DFT results

crystal & functional & remark & result \\
\hline
Ru(10$\bar{1}$0) on CoGe$_2$(201) & r2SCAN+rVV10 & - & work of separation 3.81 J m⁻²; shortest nearest-neighbour distance across the interface 2.30 Å; Φ(Ru) − Φ(CoGe$_2$) 0.04 eV \\
Ti$_3$Al(20$\bar{2}$1) on AlInAs$_2$(100) [zincblende (110)] & r2SCAN+rVV10 & this method failed a lab check: work of separation & work of separation 2.28 J m⁻² \\
AgCl(100) on LaOF(001) & r2SCAN+rVV10 & - & work of separation 0.86 J m⁻²; shortest nearest-neighbour distance across the interface 2.31 Å; interfacial dipole shift -0.64 eV \\
WSi$_2$(101) on Ni$_3$Si(111) & r2SCAN+rVV10 & - & work of separation 3.92 J m⁻²; shortest nearest-neighbour distance across the interface 2.14 Å; Φ(WSi$_2$) − Φ(Ni$_3$Si) 0.01 eV \\
I-4 ZnGa2S4(100) on F-43m AlSb(110) & r2SCAN+rVV10 & - & work of separation 0.57 J m⁻²; shortest nearest-neighbour distance across the interface 2.24 Å; interfacial dipole shift 1.30 eV \\
cubic La$_2$O$_3$(110) on orthorhombic BaTiO$_3$(010) & r2SCAN+rVV10 & - & work of separation 1.92 J m⁻²; shortest nearest-neighbour distance across the interface 1.90 Å; interfacial dipole shift -1.64 eV \\
SrHg(110) on Sb$_2$S$_3$(100) & r2SCAN+rVV10 & this method failed a lab check: work of separation & work of separation 1.57 J m⁻² \\
Ag$_2$BaSnS$_4$(001) on ScAlN$_2$(110) [wurtzite (10-10)] & r2SCAN+rVV10 & - & work of separation 0.95 J m⁻²; shortest nearest-neighbour distance across the interface 2.13 Å; interfacial dipole shift 0.97 eV \\
P63/mmc La(0001) on P63/mmc MoSe2(0001) & r2SCAN+rVV10 & this method failed a lab check: work of separation & work of separation 1.32 J m⁻² \\
Dy$_2$O$_3$(110) on SrTiO$_3$(110) & r2SCAN+rVV10 & - & work of separation 1.37 J m⁻²; shortest nearest-neighbour distance across the interface 2.17 Å; interfacial dipole shift -0.56 eV \\
I4/mmm WSi2(101) on R-3m B6O(10-11) & r2SCAN+rVV10 & this method failed a lab check: work of separation & work of separation 3.15 J m⁻² \\
Fm-3m TbAs(100) on P4/nmm ThOS(001) & r2SCAN+rVV10 & this method failed a lab check: work of separation & work of separation 1.36 J m⁻² \\